DFT-r2SCAN predicts that In3O4 [Fd-3m, No. 227] has an elongation ratio of the Wulff shape of 1, an equilibrium morphology flatness of 1, an average surface energy γ_avg of the Wulff particle of 0.41 J/m^2 and a formation energy at a particle size of 5 nm of -1.598 eV per atom.

r2SCAN+rVV10 gives Ba4Li2CsAs3(0001) surface [P-3m1, No. 164] a surface formation energy of 0.2 J/m^2.

DFT-r2SCAN predicts that Ti2OTe2 [I4/mmm, No. 139] has a density ρ of 5.19 g/cm³ and a cohesive energy per atom of 5.02 eV per atom.

r2SCAN+rVV10 gives Ge7SiO16 [Cmmm, No. 65] a shear modulus of 157 GPa and a modulus of elasticity of 394 GPa.

r2SCAN+rVV10 predicts that RhPr3Te4(100) surface [I-42d, No. 122] has a surface formation energy of 0.9 J/m^2.

r2SCAN+U gives MnZnTeO6 [P42nm, No. 102] an atomic volume of 10 A^3/atom.

r2SCAN+rVV10 gives Re2W3Ta2Sc2(11-20) surface [P-3m1, No. 164] a surface formation energy of 3.1 J/m^2.

DFT-HSE06 gives TaPt5Mg5CuLa12O36 [P-1, No. 2] a calculated bandgap of 2.2 eV.

DFT-r2SCAN predicts that LaGaSe3 [Pnma] has a shear modulus of 33 GPa and a modulus of elasticity of 85 GPa.

DFT-HSE06 predicts that LiGa3O2N2 [Pmc21] has a calculated bandgap of 3.5 eV.

HSE06 with spin-orbit coupling where it matters, at 300 K gives In2Se2S [I41md, No. 109] a hole density-of-states effective mass (HSE06) of 0.83 m_0.

DFT-r2SCAN gives Ta3B2C2 [R-3m, No. 166] an atomic volume of 10 A^3/atom.